Simulation summary

LAK on r2SCAN geometries gives an O atom (bonded to 2 In and 1 Ga at 1.87 to 2.10 Å) in a-InGaZnO4 at a low density of 5.53 g/cm³ (defect-free, quenched sample 4) (remark: such values missed their lab check; a learned potential made the glass) a ¹⁷O quadrupole coupling C_Q (eQV_zz/h) of 4.91 MHz. DFT-HSE06 gives a complex of Cu at the Zn position and an O-site vacancy in wurtzite ZnO (in its lowest form at each charge) (remark: not checked against measurements) a formation energy change ΔE_form at the VBM for defect charge +1 and a -1.5% hydrostatic change in cell volume of 148 meV, a formation energy change ΔE_form at the VBM for defect charge +1 and a +1.5% hydrostatic change in cell volume of -159 meV, a ΔE_form (+2% biaxial strain, (001) plane, q = +1, EF at VBM) of -331 meV, a change in defect formation energy at -1% strain under uniaxial stress along [100] for charge state +1, most favorable orientation, Fermi level at the VBM of 49 meV and a change in defect formation energy at +1% strain under uniaxial stress along [100] for charge state +1, most favorable orientation, Fermi level at the VBM of -40 meV. HISS gives interstitial H near the interface of amorphous ZrO2 on amorphous SiO2 (4.6 Å into the amorphous ZrO2 from interface 1, bonded to 1 O at charge +1, bonded to 3 Zr at charge -1, Fermi level at the VBM of amorphous ZrO2, against H2 molecules) (remark: one site in one model; the H stays a proton, with its electrons on the stack's own atoms; not checked against measurements) a defect formation energy in charge state 0 of 1.73 eV. DFT-PBEsol predicts that Ru at the Σ3 (111)[1-10] symmetric tilt grain boundary in fcc Cu (one solute atom per 0.66 nm²) (remark: only its sign in r2SCAN was checked against measurements) has a Rice-Wang change in work of separation per solute atom, solute at its most stable site on either fracture surface (negative if embrittling) of 0.09 eV.